Task: estimate the PBEsol result for BaGaAlO4 in P63.
Answer: volume per atom 15.2 Å³/atom

Task: estimate the r²SCAN result for the tetragonal caesium azide(112) surface.
Answer: valence band maximum below the vacuum level 4.64 eV

Q: What does HSE06+D3 give for Li₂BaGeTe₄ in I4̄2m?
A: The theoretical minimum direct band gap is 0.73 eV, the theoretical energy gap including spin-orbit interaction is 0.74 eV, the D_calc is 5.13 g/cm³ and the energy above the lowest-energy combination of other phases is 13 meV/atom.

Q: What does HSE06 give for SrGeTe₂ in R3̄m?
A: The theoretical bandgap energy is 2.03 eV.

Q: What does r2SCAN+rVV10 give for K₃TlTaO₃F₃ in I4mm?
A: The D_calc is 5.34 g/cm³, the energy above the lowest-energy combination of other phases is 36 meV/atom and the energy of cohesion is 4.99 eV/atom.

Q: What does r²SCAN give for Zr₆Pd₂Hg in I4/mmm?
A: The compression modulus is 122 GPa.

Task: estimate the r2SCAN+rVV10 result for the LiBaAl₃N₄(100) surface in P4₂/m.
Answer: surface energy γ 1.49 J/m2

Task: estimate the HSE06 result for Ba₂₉MoO₃₂ in Cmmm.
Answer: theoretical bandgap energy 3.05 eV

Task: estimate the r2SCAN+D4 result for Ra₅Hg₄Sb₂ in P3̄m1.
Answer: D_calc 7.26 g/cm³ and electronic density of states at the Fermi level N(EF) 0.438 per eV per atom

Q: What does r2SCAN+rVV10 give for CuAu-ordered InGaSb₂ in P4̄m2?
A: The heat of formation is -0.18 eV/atom.

Q: What does PBEsol give for V₁₇S₃₂ in C2/m?
A: The D_calc is 4.00 g/cm³, the energy above the lowest-energy combination of other phases is 28 meV/atom and the electronic density of states at the Fermi level N(EF) is 0.55 per eV per atom.

Task: estimate the r2SCAN+U result for Mo₁₇O₂₄ in R3̄.
Answer: max. atomic moment 1.69 μ_B and net magnetization 0.00 T

Task: estimate the r²SCAN result for Tl₂InTi₁₅O₁₂Te₆ in P4/mmm.
Answer: D_calc 5.94 g/cm³, energy above the lowest-energy combination of other phases 44 meV/atom, energy of cohesion 5.51 eV/atom and electronic density of states at the Fermi level N(EF) 0.52 per eV per atom

Task: estimate the r2SCAN+rVV10 result for Ba3SiO5 in I4/mcm (face: (0 0 1)).
Answer: surface energy γ of the (001) face with its energetically favored termination 0.99 J/m2

Q: What does r2SCAN+rVV10 give for CuAlS₂ (copper aluminum sulfide) in Pmc2₁?
A: The heat of formation is -0.96 eV/atom.

Task: estimate the r²SCAN result for Zn2SiS4 in C2.
Answer: D_calc 3.30 g/cm³, energy above the lowest-energy combination of other phases 53 meV/atom and energy of cohesion 3.61 eV/atom